First-principles data

interstitial H in non-crystalline In-Ga oxide of metal ratio In:Ga = 1:2, 180-atom sample no. 1 by HISS + transition-state theory with r2SCAN prefactors (remark: a learned potential made the glass; the activation energy is too high, to judge by measurements) → trap-limited defect diffusivity at 100 °C as log10(D in cm²/s), EF at the CBM, trapping in charge state -1 -21.0, trap-limited defect diffusivity at 200 °C as log10(D in cm²/s), EF at the CBM, trapping in charge state -1 -16.9, trap-limited defect diffusivity at 300 °C as log10(D in cm²/s), EF at the CBM, trapping in charge state -1 -14.2, trap-limited defect diffusivity at 400 °C as log10(D in cm²/s), EF at the CBM, trapping in charge state -1 -12.4
3-atom copper nucleus on the clean GaAs(110) surface, lowest form found, unreacted with the surface by r2SCAN+rVV10 (remark: this method missed its lab check; the intact adatom is only metastable) → Eb/n relative to isolated adatoms (positive = attractive) 0.50 eV
the gas-phase ligand exchange Ru(CH2CHCH2)2(cod) + SiH3N(CH3)2 → Ru(CH2CHCH2)(N(CH3)2)(cod) + SiH3CH2CHCH2, cod: 1,5-cyclooctadiene by PW6B95-D3(BJ)//ωB97X-D3(BJ) (remark: not checked against measurements; part of the path wasn't followed, so the barrier may be higher) → enthalpy barrier at 298 K for the singlet channel relative to the free reactants 172.7 kJ/mol
clean amorphous Al2O3, surface Al atom (bonded to 4 O; 2.4 Å below the adsorbate-free surface's top heavy atom) beside intact adsorbed BCl3, coverage 0.90 per nm² by r2SCAN on r2SCAN+rVV10 geometries (remark: one small patch, and a learned potential made the glass; at best metastable, as a reacted form is lower; a bond of the surface opens) → net Bader charge of the aluminum atom in the ground state 2.48 e, Q_Bader of Al (final state, incl. core-hole charge) 2.94 e
Mn in place of Ti paired with a vacancy of O at the 180° domain wall on (100) in tetragonal BaTiO3, with a and b clamped to SrTiO3, charge 0, defect at (0.5, 0.5, 0.5) and (0.5, 0.5, 0) of the non-polar parent's cell, one defect per 65 Å² of wall, wall moving held flat by LDA on r2SCAN+rVV10 geometries (remark: not checked against measurements; one structure has almost no gap; the spin state differs between the structures; the defect partly reverses its neighbours; may not be converged with the cell's length) → activation energy for the domain wall to step through the defect (easier direction) 0.149 eV, energy barrier for the domain wall to step through the defect in the harder direction 0.154 eV, overall energy barrier for the domain wall to pass the defect, easier direction 0.418 eV, ΔE_barrier for the DW to pass the defect, overall, harder direction 0.436 eV
AlAs, Si–Be complex (Si_Al–Be_Al), charge 0 by DFT (r2SCAN) → atoms-in-molecules (AIM) charge of one arsenic atom 1.3 Å from the defect's center -1.59 e, mean Bader charge on 2 As atoms at 3.0 Å from the defect centre -1.99 e, mean Bader charge on 2 As atoms at 3.1 Å from the defect centre -1.66 e, mean Bader charge on 4 Al atoms at 3.4 Å from the defect centre 1.98 e, atoms-in-molecules (AIM) charge of one arsenic atom 4.1 Å from the defect's center -1.98 e, atoms-in-molecules (AIM) charge of one arsenic atom 4.2 Å from the defect's center -1.68 e
reaction Ni(Me-amd)2(g) + 2 SiH2I2(g) → NiSi(s) + 2 CH3NC(CH3)NCH2(g) + SiI4(g) + 3 H2(g), Me-amd: N,N'-dimethylacetamidinate by optB88-vdW//rev-vdW-DF2 (remark: this method missed its lab check, putting depositions too far uphill) → ΔEel for the reaction 0.80 eV, Gibbs free energy change at 200 °C for gaseous reactants and products each at 1 bar -1.26 eV, Gibbs free energy change at 300 °C for gaseous reactants and products each at 1 bar -1.62 eV, Gibbs free energy change at 400 °C for gaseous reactants and products each at 1 bar -1.98 eV
5-atom Bi cluster on H-terminated Ru(0001), H in fcc sites at full monolayer coverage, lowest form found, unreacted with the surface by RPBE (remark: the same calculation in r2SCAN+rVV10 missed its lab check; a larger cell may hold a lower, longer shape) → E_bind per atom, free-atom reference (positive = stable) 1.94 eV, E_frag (3 + 2 atoms, fragments adsorbed) -1.23 eV